Calculated properties

aqueous [Co(NH3)(OH)(H2O)4]⁺, octahedral, quartet
functional: B3LYP-D4/C-PCM with no outer waters
remark: a structure keeps a stray imaginary mode
largest harmonic wavenumber: 3834 1/cm

hydrated CH3S⁻ ion in solution, singlet; ligand, in any protonation state: methanethiolate
functional: B3LYP-D4/C-PCM with no outer waters
largest harmonic wavenumber: 3065 1/cm

Cu(C2H8N2)2⁺ (aq), distorted tetrahedral, singlet, ligand bound by 4 amine N; ligand, in any protonation state: ethylenediamine
functional: B3LYP-D4/C-PCM with no outer waters
largest harmonic wavenumber: 3564 1/cm

[Hf(H3SiO4)(OH)(H2O)5]²⁺(aq), distorted pentagonal bipyramidal, singlet, ligand bound by 1 O, protonated at O ×3; ligand, in any protonation state: silicate
functional: B3LYP-D4/C-PCM with no outer waters
largest harmonic wavenumber: 3826 1/cm

aqueous [Hf(H3SiO4)(OH)5]²⁻, octahedral, singlet, ligand bound by 1 O, protonated at O ×3; ligand, in any protonation state: silicate
functional: B3LYP-D4/C-PCM with no outer waters
largest harmonic wavenumber: 3840 1/cm

aqueous-phase [Ge(C6H6O7)(OH)2(H2O)], trigonal bipyramidal, singlet, ligand bound by 1 alcohol O and 1 carboxyl O, protonated at carboxyl O ×2; ligand, in any protonation state: citrate
functional: B3LYP-D4/C-PCM with no outer waters
largest harmonic wavenumber: 3788 1/cm

aqueous-phase [Pb(HO2)(OH)(H2O)2], distorted seesaw, singlet, ligand bound by 1 O, protonated at O; ligand, in any protonation state: peroxide
functional: B3LYP-D4/C-PCM with no outer waters
largest harmonic wavenumber: 3828 1/cm

In(C4H5O4)(OH)(H2O)4⁺ (aq), octahedral, singlet, ligand bound by 1 carboxyl O, protonated at carboxyl O; ligand, in any protonation state: succinate
functional: B3LYP-D4/C-PCM with no outer waters
largest harmonic wavenumber: 3800 1/cm

LaCl2(H2O)7⁺ (aq), capped square antiprismatic, singlet
functional: B3LYP-D4/C-PCM with no outer waters
largest harmonic wavenumber: 3830 1/cm

aqueous [Ru(C3H4N2)2(H2O)4]³⁺, octahedral, doublet, ligand bound by 2 ring N, protonated at ring N ×2; ligand, in any protonation state: pyrazole
functional: B3LYP-D4/C-PCM with no outer waters
largest harmonic wavenumber: 3788 1/cm

aqueous [Ni(C4H4O6)(H2O)5], octahedral, triplet, ligand bound by 1 carboxyl O, protonated at alcohol O ×2; ligand, in any protonation state: L-tartrate
functional: B3LYP-D4/C-PCM with no outer waters
largest harmonic wavenumber: 3824 1/cm

[Sn(NH3)4]²⁺(aq), distorted seesaw, singlet
functional: B3LYP-D4/C-PCM with no outer waters
largest harmonic wavenumber: 3560 1/cm